## monoclinic TaNb2W3C5 [No. 8], (010)-plane biaxial strain: +2%, cell clamped out of plane
PBEsol results
computed electronic band gap: 0.00 eV

## tetragonal TaIrAl2 [No. 119]
MACE-MPA-0 (machine-learned potential) results
C44: 59.32 GPa
Poisson's ratio νH in the Hill approximation: 0.373
vL (polycrystal): 4.991 km/s
aggregate shear-wave velocity VS: 2.245 km/s
ΘD (elastic): 303.3 K

## Sr2ZrVO6 [P4/mmm]
LAK results
D(EF): 0.173 states/eV per atom
near-EF spin polarization: 100 %
maximum local spin moment: 1.002 μ_B

## tetragonal Al4PSbAs2 [No. 82], +2.4% (001) biaxial strain
PBEsol results
cell volume per atom: 24.2 Å^3/atom

## rhombohedral AuAlSe2 [No. 160]
PET-OMat-S (machine-learned potential) results
B0: 25 GPa

## cubic Mg3Fe3As4 [No. 215]
PBEsol results
remark: not the ground state
cell volume per atom: 18.1 Å^3/atom

## orthorhombic VWSi2 [No. 47]
PET-MAD-S 1.6 (machine-learned potential) results
remark: without LO-TO splitting
top zone-centre optical mode: 412 cm⁻¹

## monoclinic Ti3CoSi4 [No. 6]
PET-OMat-S (machine-learned potential) results
formation energy per atom: -0.57 eV per atom

## Fe5Mo3 [Im-3m], +3.6% biaxial strain in the (111) plane
EAM (force field) results
strain energy: 38.58 meV/atom
avg. in-plane stress (+ = tension): 12.60 GPa

## trigonal Nb2WReS8 [No. 156]
rSCAN results
D(E) averaged from about 0.4 eV below to about 0.4 eV above EF: 0.503 states/eV per atom
maximum local spin moment: 0.008 μ_B

## orthorhombic TiMo2NbO8 [No. 65], at 4 gigapascals
r2SCAN results
computed electronic band gap: 0.00 eV

## rock-salt mercury telluride
PBE results
D(E) averaged from about 0.2 eV below to about 0.2 eV above EF: 0.565 states/eV per atom
mean Fermi velocity ⟨vF⟩: 8.559 10⁵ m/s

## monoclinic BAl3N2P2 [No. 6]
PBE results
remark: doubtful
static relative permittivity: 14.3

## BiScAl2O6 [P21/c], on the lattice of LuScAl2O6
PBEsol results
electron band mass: 0.63 m0

## trigonal Ge2SbGaTe5 [No. 156], (0001)-plane biaxial strain: +2.4%, cell clamped out of plane
RPBE results
remark: doubtful
D(E) averaged from about 0.2 eV below to about 0.2 eV above EF: 0.217 states/eV per atom

## monoclinic CoNiAl2 [No. 4], -1% strain applied along the [100] axis
r2SCAN results
lattice constant a: 4.519 Å
cell length b: 4.572 Å
lattice constant c: 4.584 Å
density: 6.017 g/cm3
average nearest-neighbor distance: 2.372 Å
shortest Al–neighbor distance in the first coordination shell: 2.355 Å

## monoclinic HfWO5 [No. 8], +1% (100) biaxial strain
PBEsol results
strain energy: 2.241 meV/atom
avg. in-plane stress (+ = tension): 2.746 GPa

## rhombohedral Co3Ag3Sn2 [No. 160], spin-restricted
WC results
remark: doubtful: it includes the strain energy of another functional's geometry
total energy with respect to the ferromagnetically initialised solution: 121.0 meV per Co atom

## trigonal Mo2S3Te [No. 156]
revPBE results
remark: doubtful: it includes the strain energy of another functional's geometry
formation energy per atom: -0.58 eV per atom

## Ge2SbAsTe5 [P3m1], +1.5% biaxial strain in the (0001) plane
rev-vdW-DF2 results
cell volume per atom: 29.3 Å^3/atom

## LiBiZr2O6 [Pmm2]
HSE06@PBE results
computed electronic band gap: 4.12 eV

## trigonal InGaAs2 [No. 156], -1.6% (0001) biaxial strain
PBEsol results
strain energy: 5.467 meV/atom
avg. in-plane stress (+ = tension): -2.209 GPa

## hexagonal zinc selenide
PW91 results
lowest optical phonon frequency at Γ (imaginary shown as negative): 58.89 cm⁻¹

## trigonal InTe2 [No. 164]
PBE results
cell volume per atom: 30.8 Å^3/atom